Computed values

Within r²SCAN+rVV10, one NH3 molecule in densified amorphous SiO2 network (single-cell bottleneck in a ring containing 10 silicon and 10 oxygen atoms, center-to-nearest-atom distance 1.52 Å in the pristine glass, closest approach 1.79 Å between H and O) (remark: the glass is a bond-switching model; one of the path's saddles is unconfirmed, so the barrier may be too low; a lower path may be missing) is found to have a hopping distance for the barrier crossing of 3.5 Å, a maximum net displacement of a glass atom in the jump over the barrier of 0.5 Å, a ΔE‡ for that one hop from the shallower to the deeper site (coarser settings) of 0.67 eV and a single-hop migration barrier from the deeper site (coarser settings) of 1.25 eV.
Within r²SCAN+rVV10, one CH4 molecule in organosilicate glass (SiCOH) with two methyl groups to three Si (modelled as Si27C18O45H54) (at one cell's bottleneck, centred 1.98 Å from the nearest atom of the undisturbed glass, closest contact H to H 2.02 Å) (remark: the glass is a bond-switching model; one of the path's saddles is unconfirmed, so the barrier may be too low) is found to have a hopping distance for the barrier crossing of 3.0 Å, a maximum net displacement of a glass atom in the jump over the barrier of 1.1 Å, a ΔE‡ for that one hop from the shallower to the deeper site (coarser settings) of 0.06 eV and a single-hop migration barrier from the deeper site (coarser settings) of 0.22 eV.
Within r²SCAN+rVV10, one Kr atom in OSG (SiCOH) with a Si-CH2-Si to Si-O-Si ratio of 1:3 (Si32C16O48H32 cell) (bottleneck ring of one model cell (11 Si, 3 C, 8 O), center-to-nearest-atom distance 0.95 Å in the undisturbed glass, minimum contact distance 2.43 Å (Kr···H)) (remark: the glass is a bond-switching model) is found to have a hopping distance for the barrier crossing of 7.4 Å, a maximum net displacement of a glass atom in the jump over the barrier of 0.1 Å, a ΔE‡ for that one hop from the shallower to the deeper site (coarser settings) of 1.88 eV and a single-hop migration barrier from the deeper site (coarser settings) of 1.88 eV.
Within r²SCAN+rVV10, one He atom in borophosphosilicate glass (BPSG) with 3 B and 2 P atoms per 14 Si atoms (Si28B6P4O75 cell) (migration bottleneck in a single cell, within a ring of 4 Si, 1 B, 2 P and 7 O, nearest atom of the unperturbed glass 2.03 Å from the center, He–O the shortest contact at 2.33 Å) (remark: the glass is a bond-switching model) is found to have a hopping distance for the barrier crossing of 2.8 Å, a maximum net displacement of a glass atom in the jump over the barrier of 0.3 Å, a ΔE‡ for that one hop from the shallower to the deeper site (coarser settings) of 0.04 eV and a single-hop migration barrier from the deeper site (coarser settings) of 0.30 eV.